{"formula": "Ga-Zn-O in the amorphous phase (Ga:Zn at. ratio 5:1)", "case": "O atom (bonded to 2 Ga and 1 Zn; 3.00 Å from the defect) at an O vacancy (charge 0; the missing O was bonded to 2 Ga and 1 Zn; nearest metals Ga at 1.3 Å, Zn at 1.8 Å, Ga at 2.4 Å, Ga at 2.9 Å and Zn at 3.5 Å)", "xc": "r²SCAN", "remark": "not checked against measurements; a learned potential made the glass; with the core hole its sign may differ", "O 1s binding energy shift without final-state effects, relative to the O average in the defect-free film [eV]": -0.47, "initial-state ΔBE(O 1s) vs. the same atom without the defect [eV]": 0.08}
{"formula": "Ga-Zn-O in the amorphous phase (Ga:Zn at. ratio 1:1)", "case": "O atom (bonded to 2 Ga and 1 Zn; 3.44 Å from the defect) at interstitial H (charge +1; as a hydroxyl; nearest metals Zn at 2.4 Å, Zn at 2.4 Å, Zn at 2.4 Å, Zn at 2.7 Å and Ga at 2.7 Å)", "xc": "r²SCAN", "remark": "not checked against measurements; a learned potential made the glass; without the cell's charged background, about 0.2 eV higher per unit of positive charge; with the core hole its sign may differ", "O 1s binding energy shift without final-state effects, relative to the O average in the defect-free film [eV]": 0.14, "initial-state ΔBE(O 1s) vs. the same atom without the defect [eV]": 0.02}